{"formula": "amorphous In2O3", "case": "O atom (bonded to 4 In; 3.02 Å from the defect) at an O vacancy holding one H (charge +1; as H on metal; the missing O was bonded to 3 In; nearest metals In at 2.1 Å, In at 2.3 Å, In at 3.1 Å, In at 3.7 Å and In at 3.9 Å)", "xc": "HSE06 on r2SCAN geometries", "remark": "such values missed their lab check; a learned potential made the glass; includes a lasting rearrangement of the glass", "quadrupole coupling C_Q of ¹⁷O [MHz]": 1.92}
{"formula": "amorphous Al2O3 with 7.2×10¹⁴ OH/cm²", "case": "tetrakis(dimethylamido)hafnium adsorbed on a full inhibitor layer of ethanol (bound by EtOH + OH* → C2H5O* + H2O; 5.4 per nm²), less one molecule per cell,, 1.11 nm² cell", "xc": "transition-state theory on r2SCAN+rVV10", "remark": "not checked against measurements; one patch of a glass that a learned potential made; the slab has a lower form; with estimated vibrations", "Arrhenius activation energy of molecular desorption (250 °C) [eV]": 0.76, "log10 of the prefactor of molecular desorption in s⁻¹ (250 °C)": 19.1, "log10 of the rate constant of molecular desorption in s⁻¹ (150 °C)": 10.0, "log10 of the rate constant of molecular desorption in s⁻¹ (250 °C)": 11.8, "log10 of the rate constant of molecular desorption in s⁻¹ (350 °C)": 12.9}
{"formula": "cleavage of the RuCl4–O bond in gas-phase RuOCl4", "xc": "PBE0-D3(BJ)//ωB97X-D3(BJ)", "remark": "not checked against measurements; a ground state's spin is unsure", "bond dissociation energy at 0 K [eV]": 3.08}
{"formula": "CH3O adsorbed on Si-terminated ZrSi2(021) (axes c < a < b)", "xc": "RPBE//rev-vdW-DF2", "remark": "the same calculation in rev-vdW-DF2 missed its lab check", "formation energy (against CH4(g), H2O(g) and H2(g)) [eV]": 0.24}
{"formula": "gas-phase reaction InCl2(OSiH3) → InCl(OSiH3) + Cl", "xc": "a collision-limit estimate on PBE0-D3(BJ)", "remark": "not checked against measurements", "log10 of an upper bound on the high-pressure rate constant in s⁻¹ (200 °C)": -22.1, "log10 of an upper bound on the high-pressure rate constant in s⁻¹ (300 °C)": -15.3, "log10 of an upper bound on the high-pressure rate constant in s⁻¹ (400 °C)": -10.5}
{"formula": "reaction Cu(hfac)* + H* → Cu* + Hhfac* on Cu(111)", "case": "Hhfac: hexafluoroacetylacetone (enol), hfac: hexafluoroacetylacetonate", "xc": "optB88-vdW//rev-vdW-DF2", "remark": "this method puts whole depositions too far uphill", "reaction energy (each species adsorbed separately) [eV]": 0.69}
{"formula": "Σ3 (112)[1-10] symmetric tilt grain boundary of CsCl-structured RuAl with substitutional Zn on Al sites", "case": "2.29 solute atoms per nm²", "xc": "LAK + Landauer transport", "remark": "the same calculation in r2SCAN missed its lab check on pure metals' clean boundaries; may not be converged", "specific resistance added to the clean boundary's [fΩ m²]": 0.046, "specific resistance [fΩ m²]": 0.743, "mean electron reflection probability [%]": 50.4, "Landauer conductance per area [×10¹⁵ S/m²]": 0.6775}
{"formula": "O interstitial in amorphous In-Ga-Zn-O (In:Ga:Zn = 10:1:1)", "case": "at a site where it rests at charge 0 as a peroxide ion, with O bonded to Ga at 1.86 Å, In at 2.40 Å, and O bonded to Zn at 2.19 Å, In at 2.20 Å, In at 2.22 Å", "xc": "DD-PBE0", "remark": "a learned potential made the glass; not checked against measurements, and a related check on crystals missed; a single hole may be bound too weakly; one site in one model", "effective correlation energy U [eV]": 0.35}
{"formula": "La3Al11", "sg": "Immm", "case": "r2SCAN structure, axes a < b < c", "xc": "r2SCAN + SOC", "ballistic conductance per area (across the (111) plane) [×10¹⁵ S/m²]": 0.283}
{"formula": "amorphous indium gallium zinc oxide with an atomic ratio of In:Ga:Zn = 2:2:1", "case": "O atom (of a hydroxyl; neighbours Ga at 2.08 Å (which has 5 O), In at 2.23 Å (6 O), In at 2.33 Å (5 O); H at 0.973 Å; 0.97 Å from the defect) at interstitial H (charge +1; as a hydroxyl; nearest metals Ga at 2.5 Å, In at 2.7 Å, Ga at 2.8 Å, Zn at 2.8 Å and In at 2.9 Å)", "xc": "DFT (r2SCAN)", "remark": "not checked against measurements; a learned potential made the glass; without the cell's charged background, about 0.2 eV higher per unit of positive charge; with the core hole its sign may differ", "initial-state O 1s binding-energy shift (relative to its element's mean in the defect-free film) [eV]": 0.90, "initial-state O 1s binding-energy shift (relative to the same atom without the defect) [eV]": 1.09}
{"formula": "α-AlF3(01-12) with one added AlF3 unit", "case": "ligand transfer F* + SiCl4 → Cl* + SiFCl3, which hands Cl to the added Al atom (originally bonded to 5 F; already with 2 Cl in place of as many F), 1.92 nm² cell", "xc": "r2SCAN+rVV10", "remark": "not checked against measurements; a state may be metastable", "reaction energy (from the separated reactants to the separated products, in the surface's lowest form found) [eV]": -0.10}
{"formula": "CH2CH on Al/Rh-terminated RhAl(110)", "xc": "rev-vdW-DF2", "remark": "this method missed its lab check", "formation energy (against CH4(g) and H2(g)) [eV]": 2.01}